Computed values

| Formula | Symmetry | Case | Theory | Remark | Result | measured |
|---|---|---|---|---|---|---|
| intermetallic Ru$_{2}$CoAl$_{3}$(100) surface | Cmmm | 8.3 Å film | PBEsol | - | mean distance to the nearest neighbour 2.509 Å; distance between the film's outermost nuclei 6.283 Å; shortest distance between two atoms 2.476 Å | - |
| Cu3S4 | Fd-3m | - | SevenNet-0 (machine-learned potential) | - | volume 16.6 Å³ per atom | - |
| Bi1 Br2 Cl2 Li1 | Cmmm | - | PBE+D3(BJ) | - | mean electronic relative permittivity 4.439; long-wavelength refractive index (mean over directions) 2.107 | - |
| intermetallic MnFe$_{2}$Al | R$\bar{3}$m | neutral Fe-site vacancy, 32-atom cell | LDA | doubtful: the moment doesn't fit the electron count, so bands are partly filled on this k-mesh | net spin moment of the cell 0.923 μB; largest spin moment on one atom 1.874 μB | - |
| Cd2 Hg1 S1 Te2 | Imm2 | - | Stillinger-Weber (force field) | - | lowest optical phonon at the zone centre (negative if imaginary) 56.41 cm⁻¹ | - |
| intermetallic WMoRu$_{6}$ | P$\bar{6}$m2 | neutral W-on-Ru antisite defect (site 2 of 2), 24-atom cell, from the pure elements | PBEsol | - | formation energy 0.46 eV | - |
| Nb1 Sb1 Te4 | P2/m | Re-for-Nb substitution, 1 in 4 | PBE | - | density of states within about 0.4 eV of the Fermi level 0.500 states/eV per atom | - |
| intermetallic Cs$_{4}$Ba$_{5}$Na$_{3}$ | Amm2 | - | PBEsol | - | formation energy 0.10 eV per atom | - |
| HfSn3S8 | R-3m | - | r2SCAN+D3(BJ)-ATM | - | calculated widest gap near the Fermi level 1.069 eV; calculated gap between filled and empty levels 1.069 eV | - |
| Hf3Si3N8 | R3 | - | r2SCAN | - | mean electron effective mass 0.98 electron masses | - |
| InGa3O6 | R3 | - | r2SCAN | - | volume 10.3 Å³ per atom | - |
| Al2 As4 Ga3 P1 | Cm | - | PBEsol+D3(BJ) | - | hole mass (harmonic mean over directions) 0.149 m_e | - |
| rocksalt NaCl(110) surface | Fm$\bar{3}$m | 15.8 Å film | PBE | - | ionization potential 6.25 eV | NaCl (Fm-3m): ionisation energy 9 eV |
| Ta$_{2}$O$_{5}$ (tantalum oxide) | Cmmm | Mo-for-Ta substitution, 1 in 8 | PBEsol | - | net spin moment of the cell 1 μB; largest spin moment on one atom 0.382 μB | - |
| Cd2 S4 Se1 Zn3 | Cm | As-for-S substitution (site 4 of 4), 1 in 12 | PBE+D3(BJ) | doubtful | net spin moment of the cell 0.298 μB; largest spin moment on one atom 0.045 μB | - |
| rocksalt CsCl | Fm$\bar{3}$m | neutral Cl-site vacancy, 32-atom cell | PBE | doubtful | net spin moment of the cell 0.990 μB | - |
| Ta2WMo2 | C2/m | - | PBE | - | density of states within about 0.2 eV of the Fermi level 0.530 states/eV per atom | - |
| HfVN$_{2}$ (hafnium vanadium nitride) | P$\bar{6}$m2 | (11$\bar{2}$0) face, 5.9 Å film | PBE | - | calculated band gap 0.00 eV | - |
| intermetallic Ag$_{3}$In$_{2}$Sn | P4/mmm | Hg-for-In substitution, 1 in 8 | PET-MAD-S 1.6 (machine-learned potential) | - | substitution energy 0.16 eV | - |
| L21 VMn$_{2}$Al(110) surface | - | 6.1 Å film | PBEsol | doubtful | mean distance to the nearest neighbour 2.454 Å; distance between the film's outermost nuclei 4.433 Å; shortest distance between two atoms 2.421 Å | - |
| Cd$_{3}$ZnSe$_{4}$ (cadmium zinc selenide) | Amm2 | - | r2SCAN | - | volume 27.3 Å³ per atom | - |
| Ti$_{3}$MoN$_{2}$ (titanium molybdenum nitride) | Imm2 | (100) face, 4.1 Å film | SevenNet-l3i5 (machine-learned potential) | - | surface energy 1.64 J/m² | - |
| BaSi (barium silicide) | Cmcm | (001) face, 10.4 Å film | PBE | - | density of states within about 0.2 eV of the Fermi level 0.711 states/eV per atom | - |
| Mo1 S2 Se2 W1 | P3m1 | neutral S-site vacancy (next to 3 Mo), 24-atom cell | optB88-vdW | - | calculated gap between filled and empty levels 0.141 eV | - |